First-principles data

ωB97M-V//PBE0-D3(BJ) in PySCF predicts that the gas-phase reaction Fe(chd)(CO)3 → Fe(chd)(CO)2 + CO (chd: 1,3-cyclohexadiene) (remark: this method missed its lab check; a ground state's spin is unsure) has a DH_298 (bond dissociation enthalpy) of 165.6 kJ/mol.
r²SCAN-D4//PBE0-D3(BJ) predicts that the gas-phase reaction MnCp(CO)2(PF3) → MnCp(CO)(PF3) + CO (remark: this method missed its lab check; a ground state's spin is unsure) has a DH_298 (bond dissociation enthalpy) of 251.0 kJ/mol.
ωB97M-V//PBE0-D3(BJ) gives the gas-phase reaction GeMe3(iBu) → GeMe3 + iBu a DH_298 (bond dissociation enthalpy) of 323.7 kJ/mol, a Gibbs free energy change of the reaction at 298 K and 1 bar of 267 kJ/mol, a Gibbs free energy change of the reaction at 500 K and 1 bar of 226 kJ/mol and a Gibbs free energy change of the reaction at 700 K and 1 bar of 186 kJ/mol.
ωB97M-V//PBE0-D3(BJ) predicts that the gas-phase reaction MoFCl5 → MoCl5 + F has a DH_298 (bond dissociation enthalpy) of 244.1 kJ/mol, a Gibbs free energy change of the reaction at 298 K and 1 bar of 201 kJ/mol, a Gibbs free energy change of the reaction at 500 K and 1 bar of 172 kJ/mol and a Gibbs free energy change of the reaction at 700 K and 1 bar of 142 kJ/mol.
r²SCAN-D4//PBE0-D3(BJ) gives the gas-phase reaction Cu(acac) → Cu + acac (acac: acetylacetonato) (remark: not checked against measurements) a DH_298 (bond dissociation enthalpy) of 342.8 kJ/mol.
ωB97M(2)//PBE0-D3(BJ) gives the gas-phase reaction In(NHtBu)3 → In(NHtBu)2 + NHtBu (remark: not checked against measurements) a DH_298 (bond dissociation enthalpy) of 282.2 kJ/mol.
CCSD(T)//PBE0-D3(BJ) gives the gas-phase reaction GeMe3(dmae) → GeMe3 + dmae (dmae: 2-dimethylaminoethoxo) (remark: not checked against measurements) a DH_298 (bond dissociation enthalpy) of 404.1 kJ/mol.
ωB97M(2)//PBE0-D3(BJ) predicts that the gas-phase reaction BiEt2 → BiEt + Et (remark: not checked against measurements) has a DH_298 (bond dissociation enthalpy) of 159.6 kJ/mol.
CCSD(T)//PBE0-D3(BJ) gives the gas-phase reaction Ta(GeH3)Cl4 → TaCl4 + GeH3 (remark: not checked against measurements) a DH_298 (bond dissociation enthalpy) of 179.3 kJ/mol.
r²SCAN-D4//PBE0-D3(BJ) predicts that the gas-phase reaction SiCl4(py) → SiCl4 + pyridine (py: pyridine) (remark: not checked against measurements; a ligand is only loosely held) has a DH_298 (bond dissociation enthalpy) of 11.0 kJ/mol.
PBE0-D3(BJ) gives the gas-phase reaction Ni(mmp)2 → Ni(mmp) + mmp (mmp: 1-methoxy-2-methyl-2-propoxo) (remark: not checked against measurements) a DH_298 (bond dissociation enthalpy) of 403.8 kJ/mol and a ΔrS(298 K, 1 bar) of 214 J/(mol K).
PBE0-D3(BJ) predicts that the gas-phase reaction Fe(allyl)2 → Fe(allyl) + allyl (remark: not checked against measurements; a ground state's spin is unsure) has a DH_298 (bond dissociation enthalpy) of 316.6 kJ/mol and a ΔrS(298 K, 1 bar) of 200 J/(mol K).